Q: What does PBEsol give for the (100) surface of rock-salt TiN (Fm-3m)?
A: The surface energy per unit area is 1.53 J m⁻².

Q: What does r2SCAN+rVV10 give for HInSnSr (P3m1)?
A: The atomic volume is 24.3 Å³ per atom.

Q: What does r2SCAN+rVV10 give for HfTe10Ti4 (P-3m1)?
A: The atomic volume is 27.9 Å³ per atom.

Q: What does r2SCAN give for CdPd5Se (P4/mmm)?
A: The atomic volume is 16.4 Å³ per atom.